Calculated properties

| formula | case | functional | remark | result |
|---|---|---|---|---|
| chlorine interstitial in low-density a-InGaZnO4 with a density of 5.53 g cm⁻³ | at a site where it rests at charge -1 as a chloride ion, with Cl bonded to In at 2.55 Å, In at 2.71 Å, Fermi level at the conduction band minimum, against ½Cl2 | DD-PBE0 | a learned potential made the glass; not checked against measurements; one site in one model | E_f (q = -1) -1.70 eV |
| MoF on Mo(110) | - | RPBE//rev-vdW-DF2 | the same calculation in rev-vdW-DF2 missed its lab check | formation energy relative to Mo(s), HF(g) and H2(g) -0.34 eV |
| Ru(C2H4)Cp(CO)2 adsorbed on Ru(10-11) | - | optB88-vdW//rev-vdW-DF2 | the same calculation in rev-vdW-DF2 missed its lab check; a ligand is bound by another atom than usual; some starts fell apart, so it may be short-lived | formation energy relative to Ru(s), CH4(g), H2O(g) and H2(g) 6.57 eV |
| H interstitial near the amorphous HfO2/amorphous SiO2 interface | 0.8 Å into the amorphous SiO2 from interface 1, bonded to 1 O at charge +1, bonded to 1 Hf at charge -1, Fermi level at the VBM of amorphous HfO2, against H2 molecules | r²SCAN | one site in one model; includes a wider rearrangement of the stack; not converged with the cell's size; not checked against measurements | E_f (q = -1) 3.49 eV |
| surface vacancy on fcc Rh(111) | in a larger cell of 150 sites, ideal cut | PBEsol | not checked against measurements | formation energy E_f, bulk reference 1.48 eV |
| H interstitial in amorphous In-Ga-Zn-O (In:Ga:Zn = 2:1:3) | mean over 4 sites with 1 In + 1 Zn around the site, Fermi level at the conduction band minimum, against ½H2 | HSE06 | a learned potential made the glass; not checked against measurements | ΔE_f for q = -1, considering only hydridic H for q = -1 1.20 eV |
| oxygen adatom on carbon-precovered iridium (111) (3.9 × 10¹⁴ C atoms/cm²) | 1.03 nm² cell | r2SCAN+rVV10//rev-vdW-DF2 | the same calculation in rev-vdW-DF2 missed its lab check on clean surfaces; the search may have missed a lower arrangement of the layer | formation energy w.r.t. H2O(g) + H2(g) 0.89 eV; change in adsorption energy relative to the clean surface (positive = weaker binding) 0.47 eV |
| NH adsorbed on Al/Rh-terminated RhAl(110) | - | r2SCAN+rVV10//rev-vdW-DF2 | the same calculation in rev-vdW-DF2 missed its lab check | formation energy w.r.t. NH3(g) + H2(g) -0.29 eV |
| Ta(HCl)(NH2)Cl3 adsorbed on N-terminated ε-TaN(10-11) | - | rev-vdW-DF2 | this method missed its lab check | formation energy relative to Ta(s), HCl(g), NH3(g) and H2(g) -7.28 eV |
| Ti(NH3)I2 on the mixed nitrogen/titanium-terminated TiN (100) surface | - | r2SCAN+rVV10//rev-vdW-DF2 | the same calculation in rev-vdW-DF2 missed its lab check | formation energy relative to Ti(s), HI(g), NH3(g) and H2(g) -5.13 eV |
| near-interfacial nitrogen vacancy in the Si4O5N2/Si(001) system | 3.0 Å into the amorphous Si4O5N2 from interface 2, at a site bonded to 3 Si, Fermi level at the VBM of Si, against N2 molecules | HISS | one site in one model; the defect moves or rebonds away from this site; not checked against measurements | E_f (q = +1) 2.91 eV; E_f (q = -1) 4.60 eV |
| SiCl2SiCl3 on the Si-terminated tetragonal MoSi2(112) surface at an initial N coverage of 7.3 atoms/nm² | 1.24 nm² cell | rev-vdW-DF2 | this method missed its lab check on clean surfaces; the surface itself rearranges; the layer has a lower arrangement that the search missed; may include a further rebuilding of the surface | formation energy taking HCl(g), SiH4(g) and H2(g) as reference states -5.07 eV; change in adsorption energy relative to the clean surface (positive = weaker binding) 0.27 eV |
| SiH2CH3* on Si-terminated TiSi(210) (cell axes b < c < a) | - | optB88-vdW//rev-vdW-DF2 | the same calculation in rev-vdW-DF2 missed its lab check | formation energy taking CH4(g), SiH4(g) and H2(g) as reference states -0.73 eV |